Simulation summary

When the point defect Cu$_\text{In}$ in InP (net spin 1 μB at charge -1 and 0 μB at charge -2) is calculated with HISS (remark: such barriers missed their lab check, and real ones can be far lower), the classical activation energy for electron capture at charge -1, from the CC diagram is 1.09 eV, the Marcus barrier for electron capture in charge state -1 is 1.16 eV and the Marcus activation energy for hole capture by the defect in charge state -2 is 0.71 eV.
When Fe on Ga's site next to a vacancy of N in wurtzite GaN (P63mc) (net spin 4 μB at charge +2 and 5 μB at charge +1) is calculated with DD-r2SCAN (remark: from an extrapolated curve; such barriers missed their lab check, and real ones can be far lower), the classical barrier for hole capture at charge state +1 (configuration-coordinate diagram) is 0.00 eV.
When N on O's site next to a vacancy of O in monoclinic HfO2 (P21/c) (on the O site with 4 Hf neighbours at a mean 2.20 Å and the O site with 4 Hf neighbours at a mean 2.20 Å, net spin 1 μB at charge 0 and 0 μB at charge -1, in a metastable form at charge 0) is calculated with r2SCAN (remark: the host also self-traps holes; such barriers missed their lab check, and real ones can be far lower), the classical barrier for hole capture at charge state -1 (configuration-coordinate diagram) is 1.61 eV and the Marcus activation energy for hole capture by the defect in charge state -1 is 1.53 eV.
When the In$_\text{Si}$-C$_\text{i}$ associate in Si (net spin 1 μB at charge 0 and 0 μB at charge -1) is calculated with HISS (remark: such barriers missed their lab check, and real ones can be far lower), the classical activation energy for electron capture at charge 0, from the CC diagram is 0.35 eV, the Marcus barrier for electron capture in charge state 0 is 0.34 eV and the Marcus activation energy for hole capture by the defect in charge state -1 is 1.08 eV.